Calculated properties

C4H7N3S2 in P21/c was studied in rVV10, where its lowest zone-center optical phonon frequency (negative if imaginary) equals 24.29 1/cm.

B2 Fe2 Mg1 in I4/mmm was studied in r2SCAN meta-GGA (remark: not the ground state; doubtful), where its lowest zone-center optical phonon frequency (negative if imaginary) equals 238.7 1/cm.

Within MACE-MPA-0 (machine-learned potential), N1 Ni1 V3 in Pm-3m (at the lattice parameters of V3PtN) is found to have a compression modulus of 189 GPa.

Within DFT (PBEsol), Rh3Cu2Ag2 in I4/mmm is found to have a total magnetic moment per atom of 0.04 μB per atom.